Calculations on CaIr2In9 (P6/mmm) with r2SCAN yield a shortest Ir–In bond length of 2.58 Å and a shortest Ca–In bond length of 3.78 Å.
Calculations on LaYCo2Ge4 (Amm2) with r2SCAN yield a shortest Co–Ge bond length of 2.24 Å, a shortest Y–Ge bond length of 3.09 Å and a shortest La–Ge bond length of 3.18 Å.
With r2SCAN+rVV10, we obtain for C19H13ClF2N2O2 (P-1) a shortest C–Cl bond length of 1.73 Å.
Calculations on Li3CeNp2Se6 (C2/m) with r2SCAN yield a shortest Li–Se bond length of 2.86 Å, a shortest Np–Se bond length of 2.94 Å and a shortest Ce–Se bond length of 2.97 Å.
Calculations on CsGaThS4 (P2_1/m) with r2SCAN+rVV10 yield a shortest Ga–S bond length of 2.23 Å, a shortest Th–S bond length of 2.78 Å and a shortest Cs–S bond length of 3.39 Å.
Calculations on PbAl2I2Br6 (C2/m) with r2SCAN+rVV10 yield a shortest Al–Br bond length of 2.33 Å, a shortest Al–I bond length of 2.50 Å and a shortest Pb–Br bond length of 3.02 Å.
With r2SCAN, we obtain for ZnZr6N4 (Cmcm) a shortest Zr–N bond length of 2.20 Å and a shortest Zn–Zr bond length of 2.69 Å.
With r2SCAN, we obtain for YRhCu4 (Cmmm) a shortest Cu–Cu distance of 2.42 Å, a shortest Rh–Cu bond length of 2.57 Å and a shortest Y–Cu bond length of 2.91 Å.
With r2SCAN+rVV10, we obtain for (NO)(IF5)(NO3) (P-1) a shortest N–O bond length of 1.09 Å and a shortest I–F bond length of 1.84 Å.
Calculations on RbInH4 (I41/a) with r2SCAN yield a shortest In–H bond length of 1.77 Å and a shortest Rb–H bond length of 2.89 Å.
Calculations on MgPd3In2 (P-3m1) with r2SCAN yield a shortest Pd–In bond length of 2.77 Å and a shortest Mg–Pd bond length of 2.80 Å.
With r2SCAN, we obtain for LuHS (P-6m2) a shortest Lu–H bond length of 2.10 Å and a shortest Lu–S bond length of 2.79 Å.
Calculations on SrNp2S5 (P2_1/c) with r2SCAN yield a shortest Np–S bond length of 2.68 Å and a shortest Sr–S bond length of 2.98 Å.
With r2SCAN+U, we obtain for Ac2MoSbO8 (P-1) a shortest Mo–O bond length of 1.88 Å, a shortest Sb–O bond length of 1.94 Å and a shortest Ac–O bond length of 2.42 Å.
With r2SCAN, we obtain for Y6GaAl2 (Immm) a shortest Al–Al distance of 2.56 Å, a shortest Y–Al bond length of 2.94 Å and a shortest Y–Ga bond length of 3.12 Å.
With r2SCAN, we obtain for TaNb3Ir4 (Pmma) a shortest Nb–Ir bond length of 2.77 Å and a shortest Ta–Ir bond length of 2.77 Å.
Calculations on Y2Cu2Bi (P4/mbm) with r2SCAN yield a shortest Cu–Cu distance of 2.44 Å, a shortest Cu–Bi bond length of 2.94 Å and a shortest Y–Cu bond length of 2.96 Å.
With r2SCAN+U, we obtain for CrAm2SbO7 (Imma) a shortest Sb–O bond length of 1.98 Å, a shortest Cr–O bond length of 2.03 Å and a shortest Am–O bond length of 2.22 Å.
With r2SCAN, we obtain for τ-boride Ni21B6Sb2 a shortest Ni–B bond length of 2.07 Å, a shortest Ni–Ni distance of 2.43 Å and a shortest Ni–Sb bond length of 2.44 Å.
Calculations on NbMn3Pt12 (P4/mmm) with r2SCAN yield a shortest Mn–Pt bond length of 2.73 Å, a shortest Pt–Pt distance of 2.76 Å and a shortest Nb–Pt bond length of 2.77 Å.
With r2SCAN+rVV10, we obtain for C5H7Cl2NO2 (P2_1/c) a shortest H–O bond length of 0.98 Å, a shortest H–N bond length of 1.05 Å, a shortest C–H bond length of 1.08 Å, a shortest C–O bond length of 1.30 Å, a shortest C–N bond length of 1.35 Å and a shortest C–Cl bond length of 1.71 Å.
Calculations on CaFe2Ga2C (P4/mmm) with r2SCAN yield a shortest Fe–C bond length of 1.95 Å, a shortest Fe–Ga bond length of 2.50 Å and a shortest Ca–C bond length of 2.83 Å.
With r2SCAN+rVV10, we obtain for GdHICl (P-3m1) a shortest Gd–H bond length of 2.26 Å, a shortest Gd–Cl bond length of 2.82 Å and a shortest H–I bond length of 3.10 Å.
Calculations on Sc3CBi (Cmmm) with r2SCAN yield a shortest Sc–C bond length of 2.25 Å and a shortest Sc–Bi bond length of 3.17 Å.